{"compound": "O dangling bond (backed by one Si) near the interface of SiO2 on the polar faces of 4H-SiC", "system": "3.3 Å into the amorphous SiO2 from interface 1, the Si face, (0001), of 4H-SiC against SiO2, total charge +1, reaction: O-H + H in a bond of the channel → bare O + H2", "method": "r2SCAN", "remark": "one path at one site in one model; the bonds that change differ from those named; an end point may not be fully relaxed; the end is hardly a minimum; more than one step, with one saddle converged; the path dips below its start; only H's modes are counted; not checked against measurements", "forward-barrier shift from zero-point motion with hydrogen [eV]": -0.224, "ZPE(TS) − ZPE(initial state), D isotope [eV]": -0.159, "ΔZPE of the reverse barrier with hydrogen [eV]": -0.022, "ZPE correction to the reverse activation energy (D) [eV]": -0.016, "reaction ZPE change, products minus reactants, with ¹H [eV]": -0.202, "ZPE correction to the reaction energy (D) [eV]": -0.143}
{"compound": "cubic SrTiO3 (Pm-3m) doped with Si on 3.7% of the Ti sites (6.2×10²⁰ cm⁻³)", "system": "neutral dopants arranged periodically, fixed undoped r2SCAN cell, without spin-orbit interaction", "method": "r2SCAN", "remark": "not checked against measurements", "calculated undoped band-gap energy Eg0 [eV]": 2.279, "calculated energy gap between the highest occupied and lowest unoccupied bands of the doped cell on the k-point mesh [eV]": 2.232}
{"compound": "α-cristobalite SiO2(101) with 4.9 single silanols per nm²", "system": "etch step (*NH)Si(CH3)3 + HF(g) + H2O(g) → *NH2 + H2O(g) + SiF(CH3)3(g) (HF breaking the last Si-N back bond, with H2O as the proton's relay), 1.63 nm² cell", "method": "r2SCAN+rVV10", "remark": "this method missed its lab check on barriers", "activation barrier relative to the adsorbed reactants [eV]": 0.81, "E(TS) − E(separated reactants) [eV]": -0.83, "reverse activation energy relative to the adsorbed products [eV]": 0.92}
{"compound": "initially bare Rh(100), after adsorbing 13.9 Br per nm²", "system": "1.15 nm² cell", "method": "r2SCAN+rVV10", "remark": "a rebuilt layer, which a real surface needn't reach; from a provisional projection; its electronic state is in doubt", "mean ICOHP per Br-Rh bond, added Br with 2 Rh neighbors [eV]": -2.24, "ICOBI-derived mean bond order of Br–Rh bonds formed by added Br having 2 Rh in the first coordination shell": 0.45}
{"compound": "amorphous InGaZnO4 of low density (5.24 g/cm³)", "system": "O atom (neighbours Ga at 1.89 Å (which has 4 O), In at 2.25 Å (5 O), In at 2.29 Å (5 O), In at 2.36 Å (5 O); 2.66 Å from the defect) at an O vacancy (charge +2; the missing O was bonded to 1 In, 1 Ga and 1 Zn; nearest metals In at 2.2 Å, Zn at 2.7 Å, Ga at 2.8 Å, Zn at 3.0 Å and Zn at 3.2 Å)", "method": "r2SCAN with a full core hole", "remark": "such values missed their lab check; a learned potential made the glass", "O K-edge XAS onset shift vs. the same atom in the defect-free structure [eV]": -0.37, "O K-edge XAS spectral centroid relative to that of the same atom in the absence of the defect [eV]": -0.04}
{"compound": "hydroxylated α-Al2O3(0001), with 15.3 bridging OH per nm²", "system": "surface O atom (bonded to 2 Al, and to Hf of the adsorbate; level with the adsorbate-free surface's top heavy atom; O-Al 1.82 to 1.97 Å, O-adsorbate Hf 1.90 Å) beside the adsorbed product of the step O-H* + O-HfCl3* → (O)2HfCl2* + HCl (earlier: HfCl4 binds at O-H and loses Cl as HCl), coverage 0.73 per nm²", "method": "r2SCAN ΔSCF on r2SCAN+rVV10 geometries", "remark": "its lab check passed, but had no case like this; the product may have lower forms", "O 1s BE (vs. E_vac of the adsorbate-free surface, one-point calibration to experiment) [eV]": 534.59, "oxygen 1s core-electron binding energy shift (ΔCEBE) from the same level in the substrate [eV]": 0.35, "initial-state term of ΔEB(O 1s) relative to the substrate line [eV]": 0.50, "O 1s XPS shift due to final-state effects, measured from the substrate's own peak [eV]": -0.15}
{"compound": "Ge", "space_group": "Fd-3m", "system": "Cl interstitial at the perfect screw (0°) dislocation, Burgers vector 1/2⟨110⟩, line along ⟨110⟩, core structure: glide set, reconstructed with a double period, one defect per 16.1 Å of line", "method": "HSE06 on r2SCAN geometries", "remark": "not checked against measurements; an electronic state is unsure", "most stable charge state at the dislocation core with the Fermi level 48% of the way up the gap [e]": 1, "equilibrium charge state q in the bulk for EF = E_VBM + 48% of Eg [e]": 1}
{"compound": "hydroxylated monoclinic HfO2(-111), with 2.3 terminal OH and 2.3 bridging OH per nm²", "system": "reaction O-H* + SnI4 → O-SnI3* + HI (first ligand exchange), 1.31 nm² cell", "method": "RPBE//r2SCAN+rVV10", "remark": "r2SCAN+rVV10 missed its lab check on barriers", "activation barrier, largest rise from a minimum to a saddle [eV]": 0.92, "ΔE‡ relative to separated reactants [eV]": 1.41, "reverse energy barrier starting from an intermediate [eV]": 0.65, "overall activation energy (maximum energy increase from any state to any later state, including desorption) [eV]": 1.41}